clean Ru(0001), band of the bend of SiH bonded to three Ru (mixed with the antisymmetric stretch of H bonded to Ru and Si; the 2nd highest in wavenumber of 3 such; one mode per cell) at the reacting site before the step Cl* + SiH3* → SiH3Cl (earlier: SiH3Cl dissociates at its bond to Cl), 1.0 nm² cell; rev-vdW-DF2 (remark: not checked against measurements); infrared intensity (per cell, field normal to the surface) 0.9 km/mol
Si(111) with a full monolayer of CH₃ groups in on-top sites, band of the rock of CH3 bonded to Si (18 modes per cell), 1.2 nm² cell; rev-vdW-DF2 (remark: not checked against measurements); infrared intensity (per cell, field normal to the surface) 0.0 km/mol
α-cristobalite SiO2(101) with 4.9 single silanols per nm², band of the antisymmetric Hf-N stretch of N bonded to two C and Hf (mixed with the rock of CH3 bonded to N; symmetric N-C stretch of CH3 bonded to N; one mode per cell) at the reacting site after the step Zn-O-H* + Hf(NMe2)4 → Zn-O-Hf(NMe2)3* + HNMe2 (earlier: ZnMe2 binds at O-H and loses Me as CH4, then H2O replaces the grafted group's Me with OH, releasing CH4), 1.6 nm² cell; r2SCAN+rVV10 (remark: not checked against measurements; the product may have lower forms); infrared intensity (per cell, field normal to the surface) 3.9 km/mol
β-Si3N4(0001) with 6.0 NH2 and 6.0 NH per nm², band of the rock of NH2 bonded to Hf and Si (mixed with the twist of NH2 bonded to Hf and Si; one mode per cell) at the reacting site before the step N-HfCl3* + N2H4 → N-HfCl2(NHNH2)* + HCl (earlier: HfCl4 binds at N-H and loses Cl as HCl), 1.5 nm² cell; rev-vdW-DF2 (remark: not checked against measurements; less sure, as it couples to atoms that were held); infrared intensity (per cell, field normal to the surface) 1.0 km/mol
hydroxylated monoclinic HfO2(001), with 7.6 bridging OH per nm², band of the bend of OH bonded to two Hf (the highest in wavenumber of 4 such; one mode per cell) at the reacting site after the step O-H* + HfCl4 → O-HfCl3* + HCl, 1.1 nm² cell; rev-vdW-DF2 (remark: not checked against measurements; the product may have lower forms); infrared intensity (per cell, field normal to the surface) 0.1 km/mol
clean Mo(110), band of the rock of CH3 bonded to Mo and Si (the 3rd highest in wavenumber of 3 such; one mode per cell) at the reacting site after the step SiMe3(NMe2) → SiMe3* + NMe2*, 1.1 nm² cell; rev-vdW-DF2 (remark: not checked against measurements; the product may have lower forms); infrared intensity (per cell, field normal to the surface) 0.0 km/mol